Simulation summary

Crystal  Symmetry  Method  Result
Mg$_{2}$PuIrO$_{8}$  Cmmm  r2SCAN  first-neighbor distance r(Ir–O) 1.87 Å; first-neighbor distance r(Pu–O) 1.91 Å; first-neighbor distance r(Mg–O) 2.02 Å
HfCrSi  Pnma  r2SCAN  N_5d(E$_{F}$) of Hf in states/(eV·Hf atom) 0.62; N_3d(E$_{F}$) of Cr in states/(eV·Cr atom) 0.68; N_3p(E$_{F}$) of Si in states/(eV·Si atom) 0.16
Ti$_{2}$Pt$_{9}$Cu  P4/mmm  r2SCAN  cell volume per atom 14.8 A^3/atom
Rh$_{2}$PtGa$_{2}$  P$\bar{3}$m1  r2SCAN  density of states at the Fermi level with spin-orbit coupling 0.42 per eV per atom
Na3Ti2VSe6  C2/m  r2SCAN  3d orbital population per Ti atom (occupied states) 2.6; barycentre of the filled part of the Ti 3d band referenced to the valence band edge E$_{v}$ -2.84 eV; 3d orbital population per V atom (occupied states) 3.7; barycentre of the filled part of the V 3d band referenced to the valence band edge E$_{v}$ -1.41 eV; 4p orbital population per Se atom (occupied states) 4.9; barycentre of the filled part of the Se 4p band referenced to the valence band edge E$_{v}$ -3.35 eV
Y6RuAg5  Cmmm  r2SCAN  CIELAB lightness 73; a* coordinate in CIELAB color space 2; b* 3; CIELAB chroma C* 4
Y$_{2}$SiI$_{2}$  R$\bar{3}$m  r2SCAN+rVV10  calculated E$_{g}$^dir 0.64 eV; calculated band gap including spin-orbit coupling 0.17 eV
YNi$_{2}$Sn$_{2}$  P4/nmm  r2SCAN  4d orbital population per Y atom (occupied states) 2.1; barycentre of the filled part of the Y 4d band referenced to the Fermi energy -2.37 eV; 3d orbital population per Ni atom (occupied states) 9.0; barycentre of the filled part of the Ni 3d band referenced to the Fermi energy -1.86 eV; 5s orbital population per Sn atom (occupied states) 1.4; barycentre of the filled part of the Sn 5s band referenced to the Fermi energy -8.02 eV
Sc$_{4}$Fe$_{2}$Ga$_{5}$  P2/m  r2SCAN  3d orbital population per Sc atom (occupied states) 1.9; barycentre of the filled part of the Sc 3d band referenced to the Fermi energy -1.77 eV; 3d orbital population per Fe atom (occupied states) 6.8; barycentre of the filled part of the Fe 3d band referenced to the Fermi energy -2.10 eV; 4s orbital population per Ga atom (occupied states) 1.2; barycentre of the filled part of the Ga 4s band referenced to the Fermi energy -6.38 eV
TlMoF6  C2/m  r2SCAN+U  first-neighbor distance r(Mo–F) 1.88 Å; first-neighbor distance r(Tl–F) 2.91 Å
CaScAg$_{6}$  C2/m  r2SCAN  DOS at the Fermi level 0.47 per eV per atom
Cs$_{2}$Ce$_{3}$S$_{6}$  C2/m  r2SCAN+rVV10  formation energy per atom -2.11 eV atom⁻¹